LAK predicts that ordered Sn0.5Ge0.5Te in P4/mmm (remark: doubtful: the cell and its end members may not have kept one structure) has a mixing enthalpy with respect to Fm-3m SnTe and Fm-3m GeTe of 25.72 meV atom⁻¹.

MACE-MPA-0 (machine-learned potential) gives Sn3GeTe4 in Pm-3m (remark: doubtful: the cell and its end members may not have kept one structure) a mixing enthalpy with respect to Fm-3m SnTe and Fm-3m GeTe of 17.89 meV atom⁻¹.

DFT-PBEsol predicts that ordered Sn0.25Ge0.75Te in Pm-3m (remark: doubtful: the cell and its end members may not have kept one structure) has a mixing enthalpy with respect to Fm-3m SnTe and Fm-3m GeTe of 23.72 meV atom⁻¹.